Within PET-OMat-S (machine-learned potential), cubic NiAgIn (F$\bar{4}$3m) is found to have a softest optical mode frequency at q = 0 (negative if unstable) of 121.0 1/cm. Within RPA@r2SCAN, tetragonal Mo$_{4}$IrRh$_{3}$ (I4/mmm) is found to have a formation enthalpy of -0.24 eV atom⁻¹. MoPt (Pmma) (+0.5% uniaxial strain along [001]) was studied in MEAM (force field), where its mean atomic volume equals 14.8 Å^3/atom. Within DFT-PBEsol, tetragonal RhCu (P4mm) is found to have a formation enthalpy of 0.08 eV atom⁻¹.